Compound & Space group & Functional & Result \\
\hline
Na3Pd3In2 & P-62m, hexagonal & r2SCAN & electrons per atom (filled shells, Pd 4d) 9.5; band centre from the Fermi level (filled shells, Pd 4d) -2.74 eV; electrons per atom (filled shells, In 5s) 1.2; band centre from the Fermi level (filled shells, In 5s) -5.98 eV; electrons per atom (filled shells, In 5p) 2.3; band centre from the Fermi level (filled shells, In 5p) -2.91 eV \\
RbNiVS3 & P21/m, monoclinic & r2SCAN & electrons per atom (filled shells, Rb 4p) 6.0; band centre from the Fermi level (filled shells, Rb 4p) -11.33 eV; electrons per atom (filled shells, Ni 3d) 8.7; band centre from the Fermi level (filled shells, Ni 3d) -2.23 eV; electrons per atom (filled shells, V 3d) 3.7; band centre from the Fermi level (filled shells, V 3d) -2.11 eV \\
SrCaZr2O6 & Cmmm, orthorhombic & r2SCAN & electrons per atom (filled shells, Zr 4d) 1.8; band centre from the valence band top (filled shells, Zr 4d) -2.84 eV; electrons per atom (filled shells, O 2p) 5.1; band centre from the valence band top (filled shells, O 2p) -1.73 eV \\
NaSn(C2O4)F·H2O & P-1 & r²SCAN+rVV10 & electrons per atom (filled shells, C 2p) 1.9; band centre from the valence band top (filled shells, C 2p) -7.04 eV; electrons per atom (filled shells, O 2p) 4.8; band centre from the valence band top (filled shells, O 2p) -4.01 eV; electrons per atom (filled shells, F 2p) 5.6; band centre from the valence band top (filled shells, F 2p) -4.15 eV \\
LaScFe2Ge2C & Cm, monoclinic & r2SCAN & electrons per atom (filled shells, La 5d) 2.3; electrons per atom (filled shells, La 4f) 0.2; band centre from the Fermi level (filled shells, La 4f) -2.06 eV; electrons per atom (filled shells, Sc 3d) 1.7; band centre from the Fermi level (filled shells, Sc 3d) -2.15 eV; electrons per atom (filled shells, Fe 3d) 6.7 \\
Sr2Zn2Ge & C2/m & r2SCAN & electrons per atom (filled shells, Zn 3d) 10; band centre from the Fermi level (filled shells, Zn 3d) -7.38 eV; electrons per atom (filled shells, Ge 4s) 1.7; band centre from the Fermi level (filled shells, Ge 4s) -8.22 eV; electrons per atom (filled shells, Ge 4p) 4.3; band centre from the Fermi level (filled shells, Ge 4p) -1.96 eV \\
Cs2NaInF6 & Fm-3m, cubic & r2SCAN & electrons per atom (filled shells, F 2p) 5.7; band centre from the valence band top (filled shells, F 2p) -0.65 eV \\
Zr4SnTe5 & C2/m, monoclinic & r²SCAN+rVV10 & electrons per atom (filled shells, Zr 4d) 3.0; band centre from the Fermi level (filled shells, Zr 4d) -2.84 eV; electrons per atom (filled shells, Sn 5s) 1.4; band centre from the Fermi level (filled shells, Sn 5s) -8.24 eV; electrons per atom (filled shells, Sn 5p) 3.1; band centre from the Fermi level (filled shells, Sn 5p) -2.76 eV \\
K2MnSnI6 & R-3 & r²SCAN+U+rVV10 & electrons per atom (filled shells, K 3p) 6.0; band centre from the valence band top (filled shells, K 3p) -13.40 eV; electrons per atom (filled shells, Mn 3d) 5.3; band centre from the valence band top (filled shells, Mn 3d) -4.22 eV; electrons per atom (filled shells, Sn 5s) 1.9; band centre from the valence band top (filled shells, Sn 5s) -5.39 eV \\
Nb6InGa & R-3, rhombohedral & r2SCAN & electrons per atom (filled shells, Nb 4d) 4.3; band centre from the Fermi level (filled shells, Nb 4d) -1.82 eV; electrons per atom (filled shells, In 5s) 1.0; band centre from the Fermi level (filled shells, In 5s) -6.61 eV; electrons per atom (filled shells, In 5p) 2.3; band centre from the Fermi level (filled shells, In 5p) -2.67 eV \\
Y4PtPTe2 & P2/m, monoclinic & r²SCAN+rVV10 & electrons per atom (filled shells, Y 4d) 2.0; electrons per atom (filled shells, Pt 5d) 9.0; band centre from the Fermi level (filled shells, Pt 5d) -3.68 eV; electrons per atom (filled shells, P 3p) 4.0; band centre from the Fermi level (filled shells, P 3p) -3.06 eV; electrons per atom (filled shells, Te 5s) 1.7 \\
BaSrSb & F-43m, cubic & r²SCAN+rVV10 & electrons per atom (filled shells, Ba 5p) 6.0; band centre from the Fermi level (filled shells, Ba 5p) -14.66 eV; electrons per atom (filled shells, Sb 5s) 1.8; band centre from the Fermi level (filled shells, Sb 5s) -9.36 eV; electrons per atom (filled shells, Sb 5p) 4.9; band centre from the Fermi level (filled shells, Sb 5p) -2.60 eV \\
La4Co2Ag & Cmcm, orthorhombic & r2SCAN & electrons per atom (filled shells, La 5d) 2.3; band centre from the Fermi level (filled shells, La 5d) -1.71 eV; electrons per atom (filled shells, La 4f) 0.2; band centre from the Fermi level (filled shells, La 4f) -1.44 eV; electrons per atom (filled shells, Co 3d) 7.9; band centre from the Fermi level (filled shells, Co 3d) -1.77 eV \\
La4TiN5 & I4, tetragonal & r2SCAN & electrons per atom (filled shells, N 2p) 4.0; band centre from the Fermi level (filled shells, N 2p) -2.98 eV \\
Ti5Sb3P & P63/mcm, hexagonal & r2SCAN & electrons per atom (filled shells, Ti 3d) 3.1; band centre from the Fermi level (filled shells, Ti 3d) -2.12 eV; electrons per atom (filled shells, Sb 5s) 1.5; band centre from the Fermi level (filled shells, Sb 5s) -10.77 eV; electrons per atom (filled shells, Sb 5p) 3.7; band centre from the Fermi level (filled shells, Sb 5p) -4.24 eV \\
Ag2Hf(PO4)2 & P-3, trigonal & r2SCAN & electrons per atom (filled shells, O 2p) 5.0; band centre from the valence band top (filled shells, O 2p) -3.51 eV \\
RbPaIrO6 & Imma, orthorhombic & r2SCAN & electrons per atom (filled shells, Rb 4p) 6.0; band centre from the valence band top (filled shells, Rb 4p) -9.91 eV; electrons per atom (filled shells, Pa 6d) 1.6; band centre from the valence band top (filled shells, Pa 6d) -3.32 eV; electrons per atom (filled shells, Pa 5f) 1.5; band centre from the valence band top (filled shells, Pa 5f) -2.00 eV \\
Th2NbB6C3 & P6/mmm, hexagonal & r2SCAN & electrons per atom (filled shells, Th 6d) 2.1; electrons per atom (filled shells, Th 5f) 0.7; band centre from the Fermi level (filled shells, Th 5f) -2.24 eV; electrons per atom (filled shells, Nb 4d) 3.9; band centre from the Fermi level (filled shells, Nb 4d) -3.03 eV; electrons per atom (filled shells, B 2p) 2.4 \\
YCoP & P63/mmc, hexagonal & r2SCAN & electrons per atom (filled shells, Y 4d) 2.1; band centre from the Fermi level (filled shells, Y 4d) -2.73 eV; electrons per atom (filled shells, Co 3d) 8.0; band centre from the Fermi level (filled shells, Co 3d) -1.67 eV; electrons per atom (filled shells, P 3p) 3.9; band centre from the Fermi level (filled shells, P 3p) -4.09 eV \\
LaHfCo6B4 & Pmmm, orthorhombic & r2SCAN & electrons per atom (filled shells, Co 3d) 7.8; band centre from the Fermi level (filled shells, Co 3d) -2.39 eV; electrons per atom (filled shells, B 2p) 2.6; band centre from the Fermi level (filled shells, B 2p) -4.15 eV \\
Ba2NiOsO6 & P-3m1, trigonal & r²SCAN+U & electrons per atom (filled shells, O 2p) 5.1; band centre from the Fermi level (filled shells, O 2p) -3.60 eV \\
K2ZnCr2O8·2H2O & C2/c, monoclinic & r2SCAN & electrons per atom (filled shells, K 3p) 6.0; band centre from the valence band top (filled shells, K 3p) -10.74 eV; electrons per atom (filled shells, Zn 3d) 9.9; band centre from the valence band top (filled shells, Zn 3d) -3.86 eV; electrons per atom (filled shells, Cr 3d) 3.9; band centre from the valence band top (filled shells, Cr 3d) -3.46 eV \\
RaPd2S4 & P21/m, monoclinic & r2SCAN & electrons per atom (filled shells, Pd 4d) 8.9; band centre from the valence band top (filled shells, Pd 4d) -2.50 eV; electrons per atom (filled shells, S 3p) 4.6; band centre from the valence band top (filled shells, S 3p) -3.05 eV \\
KLiNp2Cl8 & P-1 & r²SCAN+U & electrons per atom (filled shells, K 3p) 6.0; band centre from the valence band top (filled shells, K 3p) -12.81 eV; electrons per atom (filled shells, Np 6d) 1.6; electrons per atom (filled shells, Np 5f) 4.2; band centre from the valence band top (filled shells, Np 5f) -0.42 eV; electrons per atom (filled shells, Cl 3p) 5.5 \\